According to HISS, a Bi$_{\mathrm{Se}}$ center (next to 3 Hf) in ordered Hf$_{0.5}$Zr$_{0.5}$SeTe (P$\bar{3}$m1, trigonal) (substitution level 1/16) has a density of states within about 0.4 eV of the Fermi energy of 0.115 states/eV per atom. At the HSE level, a W$_{\mathrm{Ir}}$ center in Cu3Au-type TiIr$_{3}$ (16.7% W substitution) shows a density of states within about 0.4 eV of the Fermi energy of 0.574 states/eV per atom. According to DFT-LDA, a S$_{\mathrm{Se}}$ center in Y$_{6}$P$_{3}$TeSe$_{2}$ (P$\bar{1}$, triclinic) (substitution level 1/6) has a density of states within about 0.4 eV of the Fermi energy of 0.329 states/eV per atom. At the GGA-PBEsol level, a K$_{\mathrm{Y}}$ center in ThSi2-type yttrium disilicide (25% K substitution) shows a density of states within about 0.4 eV of the Fermi energy of 0.383 states/eV per atom. At the r²SCAN level, S substituting for N in Ta4Al2CN (P-3m1) (1 in 4) shows a density of states within about 0.4 eV of the Fermi energy of 0.360 states/eV per atom. At the LAK level, Mg$_{2}$IrSi$_{2}$ (P4/mbm, tetragonal) shows a density of states within about 0.4 eV of the Fermi energy of 0.157 states/eV per atom. According to vdW-DF3-opt1, Si substituting for Al (next to 4 As) in Ga2Al4N3As3 (P3m1) (1 in 12) has a density of states within about 0.4 eV of the Fermi energy of 0.136 states/eV per atom. According to rVV10, Hf substituting for Nb in Nb2Zn3Ga (R-3m) (1 in 8) has a density of states within about 0.4 eV of the Fermi energy of 0.498 states/eV per atom. At the HISS level, AsTe (Fm-3m) shows a density of states within about 0.4 eV of the Fermi energy of 0.432 states/eV per atom. According to MS0, Ti8AlC4 (I4/m) has a density of states within about 0.4 eV of the Fermi energy of 0.556 states/eV per atom. At the HSE level, a Sr$_{\mathrm{Rh}}$ center in WRh$_{3}$ (P6$_{3}$/mmc, hexagonal) (5.56% Sr substitution) shows a density of states within about 0.4 eV of the Fermi energy of 0.512 states/eV per atom. According to GGA-PBEsol, ordered Mn$_{3}$Si$_{0.75}$Ge$_{0.25}$ (Pm$\bar{3}$m, cubic) (remark: doubtful) has a density of states within about 0.4 eV of the Fermi energy of 0.916 states/eV per atom, a spin polarisation in the vicinity of the Fermi level of 69.11 %, a G$_{VRH}$ of 101.9 GPa, a Young's modulus E in the Hill approximation of 265.1 GPa, a maximum phonon frequency at Γ (simulation cell) of 376.8 cm^-1 and a maximum local spin moment of 2.351 Bohr magnetons. At the r²SCAN level, Pb substituting for W in W2B (I4/mcm) (25% Pb) shows a density of states within about 0.4 eV of the Fermi energy of 0.439 states/eV per atom. At the r²SCAN level, ordered W$_{0.8}$Mo$_{0.2}$GeSi (P1, triclinic) shows a density of states within about 0.4 eV of the Fermi energy of 0.151 states/eV per atom. At the DFT-LDA level, AuTeSe (P2/c) shows a density of states within about 0.4 eV of the Fermi energy of 0.359 states/eV per atom. According to GGA-PBEsol, a neutral C interstitial in IrCu8 (I4/mmm) (27-atom cell) has a density of states within about 0.4 eV of the Fermi energy of 0.314 states/eV per atom.